Q: What does r2SCAN+rVV10 give for cubic Pt(111) grown on tetragonal SnO<sub>2</sub>(101) (remark: this method failed a lab check: work of separation)?
A: The work of separation (WoS) is 2.29 J/m^2.

Task: estimate the r2SCAN result for AlTa on amorphous Al2O3 (remark: a learned potential made the glass).
Answer: vacuum work function of the electrode cleaved from the insulator 4.236 eV and unrelaxed interfacial separation energy per unit area 1.752 J/m^2

Q: What does r2SCAN+rVV10 give for tetragonal WSi<sub>2</sub>(001) grown on tetragonal BaS<sub>3</sub>(001) (remark: this method failed a lab check: work of separation)?
A: The work of separation (WoS) is 1.50 J/m^2.

Q: What does r2SCAN give for CaSi on Si(110), with segregated Ge?
A: The interfacial energy is 0.52 J/m^2.

Task: estimate the r2SCAN+rVV10 with HSE06 band edges result for rhombohedral Sr<sub>2</sub>NI(0001) contacted by hexagonal MoC(10-10) (remark: this method failed a lab check: a barrier's change between two metals on one substrate).
Answer: electron injection barrier 1.88 eV and hole injection barrier 0.92 eV

Q: What does r2SCAN+rVV10 give for cubic BP(110) grown on cubic HfO<sub>2</sub>(111)?
A: The work of separation (WoS) is 1.58 J/m^2, the shortest interatomic distance across the interface is 1.44 angstrom and the dipole-induced potential shift at the interface is 1.43 eV.

Q: What does HSE06 give for the tetragonal Ga<sub>2</sub>AsP(100) [zincblende (110)]/tetragonal CuInSe<sub>2</sub>(110) heterojunction (remark: not checked against measurements)?
A: The valence band lineup (Ga<sub>2</sub>AsP measured from CuInSe<sub>2</sub>) is -0.02 eV and the conduction band lineup (Ga<sub>2</sub>AsP measured from CuInSe<sub>2</sub>) is 1.01 eV.

Task: estimate the r2SCAN+rVV10 with HSE06 band edges result for the orthorhombic PdS<sub>2</sub>(001)/tetragonal Ba<sub>2</sub>OTe(001) heterojunction.
Answer: valence band lineup (PdS<sub>2</sub> measured from Ba<sub>2</sub>OTe) -0.22 eV and conduction band lineup (PdS<sub>2</sub> measured from Ba<sub>2</sub>OTe) -1.73 eV

Q: What does r2SCAN+rVV10 give for Pb(111) on TaSi2(10−11) (C40 structure)?
A: The interfacial cleavage energy is 1.43 J/m^2, the work of adhesion (limited to the metal's work of cohesion) is 0.93 J/m^2, the contact angle θ is 0 degrees and the interlayer distance at the interface is 1.92 angstrom.

Q: What does r2SCAN+rVV10 with HSE06 band edges give for the tetragonal ZrGeO<sub>4</sub>(001)/orthorhombic GeAsSe(001) heterojunction?
A: The valence band lineup (ZrGeO<sub>4</sub> measured from GeAsSe) is -2.05 eV and the conduction band lineup (ZrGeO<sub>4</sub> measured from GeAsSe) is 1.50 eV.

Task: estimate the r2SCAN+rVV10 with HSE06 band edges result for the tetragonal AlGaAs<sub>2</sub>(112) [zincblende (110)]/cubic HoNiSb(110) heterojunction (remark: 4f levels left out).
Answer: valence band lineup (AlGaAs<sub>2</sub> measured from HoNiSb) -0.51 eV and conduction band lineup (AlGaAs<sub>2</sub> measured from HoNiSb) 0.83 eV

Task: estimate the r2SCAN with HSE06 band edges result for a PdAs<sub>2</sub> contact on 4H-SiC(0001) (remark: this method failed its lab check).
Answer: electron injection barrier 0.91 eV and hole injection barrier 2.23 eV

Q: What does r2SCAN+rVV10 with HSE06 band edges give for the monoclinic LiTa<sub>3</sub>O<sub>8</sub>(110)/orthorhombic K<sub>2</sub>Se<sub>3</sub>(100) heterojunction?
A: The valence band lineup (LiTa<sub>3</sub>O<sub>8</sub> measured from K<sub>2</sub>Se<sub>3</sub>) is -2.83 eV and the conduction band lineup (LiTa<sub>3</sub>O<sub>8</sub> measured from K<sub>2</sub>Se<sub>3</sub>) is 0.59 eV.

Q: What does r2SCAN+rVV10 with HSE06 band edges give for the cubic ZnTe(110)/monoclinic SrNb<sub>2</sub>O<sub>6</sub>(010) heterojunction?
A: The valence band lineup (ZnTe measured from SrNb<sub>2</sub>O<sub>6</sub>) is 3.18 eV and the conduction band lineup (ZnTe measured from SrNb<sub>2</sub>O<sub>6</sub>) is 0.71 eV.

Task: estimate the r2SCAN result for S in place of As at the interface of Al0.25Ga0.75As on GaAs(001) (1.56×10¹⁴ per cm²).
Answer: energy difference ΔE (As site in the bulk-like region of GaAs minus main interfacial site) 0.09 eV, energy change on moving the impurity from the main interface site to the arsenic site in the eighth atomic layer of GaAs 0.09 eV, ΔE vs. main interface site (As site, GaAs atomic layer 4) 0.10 eV, substitutional impurity energy on the arsenic site in the second atomic plane of GaAs, referenced to the principal interface site 0.09 eV, energy with respect to the main interfacial site when replacing arsenic in the first atomic layer of Al<sub>0.25</sub>Ga<sub>0.75</sub>As 0.00 eV and energy difference ΔE (As site in the bulk-like region of Al<sub>0.25</sub>Ga<sub>0.75</sub>As minus main interfacial site) 0.00 eV

Task: estimate the r2SCAN result for the interface between crystalline MoAlN<sub>2</sub> and ZrO<sub>2</sub>, with 2 O/nm² at the interface (remark: a learned potential made the glass; this method failed its lab check).
Answer: WF_eff 4.072 eV